Calculated properties

We ran r²SCAN+rVV10 on the La_Mo defect in hexagonal molybdenum ditelluride and found that its r_min(La–Te), charge state q = -2 is 2.99 angstrom and its displacement of La from the lattice site in charge state -2 is 0.01 angstrom.